Calculated properties

| Compound | Case | Theory | Remark | Transition-state H–Cl distance (reacting atoms) [Å] | Transition-state Mo–O distance (reacting atoms) [Å] | Transition-state O–H distance (reacting atoms) [Å] | Transition-state Mo–Cl distance (reacting atoms) [Å] |
|---|---|---|---|---|---|---|---|
| a-SiO2 slab with 4.1 surface OH per nm² | reaction O-H* + MoO2Cl2 → O-MoO2Cl* + HCl at a full inhibitor layer of CF3COOH (bound by CF3COOH + OH* → C2O2F3* + H2O; 3.4 per nm²), less one molecule per cell,, 1.45 nm² periodic slab model | r²SCAN+rVV10 | one patch of a glass that a learned potential made; the slab has a lower form | 1.49 | 2.04 | 1.29 | 2.68 |